DFT results

| compound | space group | case | functional | remark | result |
|---|---|---|---|---|---|
| HfZr3Pb2As2 | No. 156 | - | DFT-PBEsol | - | density of states within about 0.4 eV of the Fermi level 0.632 states/eV per atom |
| Ru3CuZn4 | No. 63 | - | DFT-r2SCAN | - | density of states within about 0.4 eV of the Fermi level 0.955 states/eV per atom |
| LaOsAl4 | No. 51 | +1.2% biaxial strain in the (010) plane | vdW-DF-cx | - | density of states within about 0.4 eV of the Fermi level 0.417 states/eV per atom |
| Y4Ir7Pb6 | No. 229 | - | DFT-HSE06 | - | density of states within about 0.4 eV of the Fermi level 0.295 states/eV per atom |
| TaRhGa | No. 62 | - | DFT-PBEsol | - | density of states within about 0.4 eV of the Fermi level 0.595 states/eV per atom; shear modulus (Hill average) 58.74 GPa; Young's modulus (Hill average) 159.2 GPa; Poisson's ratio (Hill average) 0.355; longitudinal speed of sound in a polycrystal 4.509 km/s; transverse speed of sound in a polycrystal 2.137 km/s |
| La4BiAs2Te | No. 74 | - | TASK | - | density of states within about 0.4 eV of the Fermi level 0.297 states/eV per atom |
| CaCdCu4O6 | No. 25 | - | DFT-r2SCAN | - | density of states within about 0.4 eV of the Fermi level 0.286 states/eV per atom |
| Ta12Cu3Ni | No. 139 | - | HSE12s | - | density of states within about 0.4 eV of the Fermi level 0.722 states/eV per atom |
| Nb2MoWSe8 | No. 6 | +1% biaxial strain in the (001) plane | rSCAN | - | density of states within about 0.4 eV of the Fermi level 0.380 states/eV per atom |
| MgCu7S5Se3 | No. 156 | +1% biaxial strain in the (0001) plane | SOGGA | - | density of states within about 0.4 eV of the Fermi level 0.735 states/eV per atom; energy relative to the unstrained cell 0.938 meV/atom; mean in-plane stress, positive in tension 0.899 GPa |
| BaAg2CuF8 | No. 82 | - | vdW-DF-C09 | doubtful: the run may have ended in a false, metastable or unconverged electronic or spin state | density of states within about 0.4 eV of the Fermi level 0.372 states/eV per atom; largest spin moment on one atom 0.000 μB |
| P2Ir2O7 | Fd-3m | - | DFT-PBEsol | - | density of states within about 0.4 eV of the Fermi level 0.334 states/eV per atom |
| Ge8SiC7 | P3m1 | - | GFN1-xTB (tight binding) | doubtful: it relaxed to a cell whose proportions differ from the given one's by over 8% | density of states within about 0.4 eV of the Fermi level 0.251 states/eV per atom |
| MoIr3 | No. 63 | - | DFT-HSE06 | - | density of states within about 0.4 eV of the Fermi level 0.470 states/eV per atom |
| VAg4 | No. 12 | - | DFT-PBEsol | - | density of states within about 0.4 eV of the Fermi level 0.735 states/eV per atom; largest spin moment on one atom 2.407 μB |
| Hf2CuCo3 | No. 194 | - | DFT-HSE06 | - | density of states within about 0.4 eV of the Fermi level 0.540 states/eV per atom; spin polarisation near the Fermi level -13.64 %; largest spin moment on one atom 1.903 μB |
| SnPbGe3Si | No. 9 | - | DFT-PBEsol | doubtful: it relaxed to a cell whose proportions differ from the given one's by over 8% | density of states within about 0.4 eV of the Fermi level 0.094 states/eV per atom; energy relative to the Cm order with 71% unlike pairs 0.388 meV/atom |
| La10Ag8ZnPt | No. 139 | - | DFT-PBEsol | - | density of states within about 0.4 eV of the Fermi level 1.021 states/eV per atom |
| UCo3 | No. 166 | +3% biaxial strain in the (0001) plane | DFT-HSE06 | - | density of states within about 0.4 eV of the Fermi level 0.800 states/eV per atom |
| TaMo3Se6Te2 | No. 8 | -2% uniaxial strain along [100] | HSE06+D3(BJ) | - | density of states within about 0.4 eV of the Fermi level 0.268 states/eV per atom |
| SrCoNi3O8 | R-3m | - | WC | - | density of states within about 0.4 eV of the Fermi level 0.569 states/eV per atom; spin polarisation near the Fermi level 38.56 %; largest spin moment on one atom 0.247 μB |
| Ag3AlS4 | No. 42 | - | DFT-r2SCAN | - | density of states within about 0.4 eV of the Fermi level 0.613 states/eV per atom |
| Ti2Si2O7 | No. 12 | - | DFT-PBEsol | - | density of states within about 0.4 eV of the Fermi level 0.474 states/eV per atom; spin polarisation near the Fermi level 67.39 %; largest spin moment on one atom 0.658 μB |
| A-site-ordered perovskite YCr4Cu3O12 | - | - | rMS-RPBEl | doubtful | density of states within about 0.4 eV of the Fermi level 0.377 states/eV per atom; spin polarisation near the Fermi level 48.14 %; largest spin moment on one atom 2.157 μB |